First-principles data

PBEsol ΔSCF on r2SCAN+rVV10 geometries run on (110) surface of molybdenum with a 2×1 superstructure of oxygen in threefold hollows at half-monolayer coverage, N atom (in H3N2; bonded to 2 H and N, and to Mo of the surface) of the adsorbed product of the step N2H4 → NHNH2* + H* (N2H4 dissociates at a bond to H), surface concentration Γ = 0.89 nm⁻² (remark: not checked against measurements; the product may have lower forms) finished: N 1s core-level shift relative to N bonded to 2 H and one N in gas-phase N2H4 after adding the work function of the adsorbate-free surface = -0.18 eV
PBEsol ΔSCF on r2SCAN+rVV10 geometries run on bare Si(100), with buckled dimers (p(2×2)), N atom (bonded to O and Co, and to Si of the surface) of intact adsorbed Co(CO)3(NO), coverage 0.85 per nm² (remark: not checked against measurements; less sure, as electrons probably drifted into a level that the hole pulls down) finished: XPS chemical shift of N 1s vs. N bonded to O and Co in the free Co(CO)3(NO) molecule = -5.43 eV
HSE06 ΔSCF on r2SCAN+rVV10 geometries run on SiO2(101) (α-cristobalite, single SiOH: 4.9 nm⁻²), N atom (in C6H19HfInN3O2; bonded to 2 C and Hf; one of 2 alike) of the adsorbed product of the step In-O-H* + Hf(NMe2)4 → In-O-Hf(NMe2)3* + HNMe2 (earlier: InMe3 binds at O-H and loses Me as CH4, then H2O replaces the grafted group's Me with OH, releasing CH4 (twice)), surface concentration Γ = 0.61 nm⁻² (remark: not checked against measurements; the product may have lower forms) finished: N 1s binding energy minus that of N bonded to 2 C and one Hf in Hf(NMe2)4 gas = 0.73 eV
HSE06 ΔSCF on r2SCAN+rVV10 geometries run on β-Si3N4(0001) surface with 6.0 NH2 and 6.0 NH groups per nm², N atom (in F4H2NW; bonded to 2 H and W) of the adsorbed product of the step N-WF5* + NH3 → N-WF4(NH2)* + HF (earlier: WF6 binds at N-H and loses F as HF), surface concentration Γ = 0.67 nm⁻² (remark: not checked against measurements; the product may have lower forms) finished: N 1s XPS peak shift in binding energy, referenced to N with 3 bonded H neighbours in NH3 vapour = -3.38 eV
PBEsol ΔSCF on r2SCAN+rVV10 geometries run on bare Cu(111), N atom (bonded to 3 H, and to Cu of the surface) of intact adsorbed NH3, coverage 1.14 per nm² (remark: not checked against measurements) finished: N 1s chemical shift from nitrogen bonded to 3 H in the free NH3 molecule, vacuum-referenced by adding the adsorbate-free surface's work function = -0.65 eV
r2SCAN ΔSCF run on monoclinic HfO2 (space group P21/c, no. 14), substitutional N on the O site complexed with substitutional C on the O site, charge +1, on the O site with 3 Hf at 2.04 to 2.14 Å, atom: N with 1 C at 1.30 Å and 3 Hf at 2.12 to 2.65 Å, part of the defect (remark: such values missed their lab check) finished: N 1s XPS chemical shift vs. N on the O site (q = -1) = 2.57 eV, N 1s BE shift due to initial-state effects, relative to the N-on-O defect at q = -1 = 2.49 eV, core-hole screening contribution to the N 1s binding-energy shift with respect to substitutional N_O with charge -1 = 0.08 eV
PBEsol ΔSCF on r2SCAN+rVV10 geometries run on adsorbate-free Ru (0001) facet, N atom (bonded to 3 Ru of the surface) of adsorbed atomic N, surface concentration Γ = 0.99 nm⁻² (remark: not checked against measurements) finished: N 1s chemical shift from nitrogen bonded to 3 H in the free NH3 molecule, vacuum-referenced by adding the adsorbate-free surface's work function = -3.05 eV
HSE06 ΔSCF on r2SCAN+rVV10 geometries run on hydroxylated monoclinic ZrO2(-111), with 4.5 bridging OH per nm², N atom (in C4H13N2OZr; bonded to 2 C and Zr, and to Zr of the surface) of the adsorbed product of the step O-Zr(NMe2)3* + H2O → O-Zr(NMe2)2(OH)* + HNMe2 (earlier: Zr(NMe2)4 binds at O-H and loses NMe2 as HNMe2), coverage 0.75 per nm² (remark: not checked against measurements; the product may have lower forms) finished: N 1s XPS chemical shift referenced to nitrogen bonded to 2 C and Zr in gaseous tetrakis(dimethylamido)zirconium(IV) = -0.19 eV
HSE06 ΔSCF on r2SCAN+rVV10 geometries run on hydroxylated anatase TiO2(001) slab with 4.7 terminally bound OH per nm² of surface, N atom (in C6H19N2Si, which has no bond to the surface; bonded to H, 2 C and Si; donating an H bond to O) of reacted SiMe2(NMe2)2 (turned into C6H19N2Si (with H from the slab, with no bond to the surface)), surface concentration Γ = 0.78 nm⁻² (remark: not checked against measurements; the real surface's full reconstruction is left out; other products may be lower) finished: N 1s core-level binding energy minus that of N bonded to 2 C and one Si in SiMe2(NMe2)2(g) = 2.75 eV
r2SCAN ΔSCF on r2SCAN+rVV10 geometries run on hydroxylated (0001) slab of wurtzite ZnO (bridging OH: 5.6 nm⁻²), N atom (bonded to 2 H and C, and to Zn of the surface; donating 2 H bonds to O) of intact adsorbed aniline, surface concentration Γ = 0.92 nm⁻² (remark: not checked against measurements; the slab has an unscreened polarization field; a bond of the surface opens) finished: ΔEB(N 1s) relative to N bound to 2 H and C in aniline vapor = -2.15 eV, initial-state part of the N 1s shift (relative to N bonded to 2 H and C in gaseous aniline) = -0.40 eV, final-state (screening) part of the N 1s shift (relative to N bonded to 2 H and C in gaseous aniline) = -1.75 eV
r2SCAN ΔSCF on HSE06 geometries run on SiO2/Si3N4, N atom (bonded to 3 Si at 1.67 to 1.78 Å; 2.8 Å from the defect's centre; 6.5 Å into the amorphous Si3N4 from the interface) at an N vacancy (charge +1; 4.6 Å into the amorphous Si3N4 from the interface) in a stack (remark: atoms' shifts narrowly missed their lab check; one small model of the interface) finished: N 1s XPS peak shift toward higher binding energy from the average position inside the amorphous Si3N4 before the defect is introduced = -0.78 eV
PBEsol ΔSCF on r2SCAN+rVV10 geometries run on Ir(111), with a quarter layer of O in fcc hollows (2×2), N atom (bonded to 2 H and C, and to Ir of the surface) of intact adsorbed aniline, coverage 0.98 per nm² (remark: not checked against measurements; a bond of the surface opens) finished: core-level N 1s binding-energy shift (relative to N bonded to 2 H and C in gaseous aniline, after adding the adsorbate-free surface's work function) = 0.79 eV
PBEsol ΔSCF on r2SCAN geometries run on wurtzite AlN, N vacancy complexed with the Al vacancy, charge -2, atom: N with 3 Al at 1.78 to 1.80 Å, 2.1 Å from the defect (remark: such values missed their lab check) finished: N 1s binding energy shift with respect to the pristine bulk = -2.50 eV
RPBE ΔSCF on r2SCAN+rVV10 geometries run on distorted, bare (100) slab of cubic TaN, N atom (bonded to 2 H and C) of intact adsorbed aniline, surface concentration Γ = 0.65 nm⁻² (remark: not checked against measurements; the thin slab distorts; the surface is metastable, as it has a lower form; the slab is probably too thin, so it may be 0.4 eV off) finished: core-level N 1s binding-energy shift (relative to N bonded to 2 H and C in gaseous aniline, after adding the adsorbate-free surface's work function) = -1.84 eV
HSE06 ΔSCF on r2SCAN+rVV10 geometries run on a-InGaZnO4 functionalized with OH at 6.9 groups/nm², N atom (in a molecule with no bond to the surface; bonded to 2 C and Si; accepting an H bond from O) of intact adsorbed SiMe3(NMe2), surface concentration Γ = 0.86 nm⁻² (remark: not checked against measurements; one small patch, and a learned potential made the glass; the surface is metastable, as it has a lower form) finished: EB(N 1s) − EB(N 1s of N bonded to 2 C and one Si in SiMe3(NMe2) gas) = -0.07 eV
HSE06 ΔSCF on r2SCAN geometries run on wurtzite GaN, interstitial H complexed with substitutional Mg on the Ga site, charge 0, atom: N with 3 Ga at 1.91 to 1.92 Å and 1 Mg at 2.02 Å, 2.0 Å from the defect (remark: such values missed their lab check) finished: N 1s binding energy shift with respect to the pristine bulk = -0.62 eV